Formula  System  Method  Remark  Harmonic frequency [cm^-1]
α-cristobalite SiO2(101) surface with 4.9 single silanol groups per nm²  band of the O-H stretch of hydrogen-bonded OH bonded to Si (the higher in wavenumber of 2 such; one mode per cell) at the reacting site after the step O-Hf(C5H5)(NMe2)2* → O-HfH(C5H5)(NMe2)* + MeN=CH2 (earlier: HfCp(NMe2)3 binds at O-H and loses NMe2 as HNMe2), computational cell 1.6 nm² in area  DFT-PBEsol  such values missed their lab check in r2SCAN+rVV10; the product may have lower forms  3329